monoclinic HfO2 (P21/c), tantalum–calcium defect pair (Ta_Hf–Ca_Hf), charge -2, spin 1/2, about C1 symmetry, nucleus: O with 1 Ta at 2.04 Å and 2 Hf at 2.06 to 2.12 Å, 2.04 Å from the atom with the most spin / PBEsol on HSE06 geometries / a_iso(¹⁷O) 3.14 MHz / anisotropic ¹⁷O hyperfine coupling constant b (A∥ = a + 2b) -2.89 MHz / integrated spin magnetization in the atom's Voronoi volume 0.038 electrons
monoclinic ZrO2, nitrogen–lanthanum defect pair (N_O–La_Zr), charge +3, spin 1/2, on the O site with 3 Zr at a mean 2.09 Å, about C1 symmetry, nucleus: O with 4 Zr at 2.11 to 2.29 Å, 2.56 Å from the atom with the most spin / HSE06 / a_iso(¹⁷O) -9.28 MHz / anisotropic ¹⁷O hyperfine coupling constant b (A∥ = a + 2b) -2.95 MHz / ¹⁷O quadrupole coupling constant -0.90 MHz / EFG asymmetry parameter η 0.51 / integrated spin magnetization in the atom's Voronoi volume 0.017 electrons / s-projected spin magnetization within the atom's PAW sphere 0.001 electrons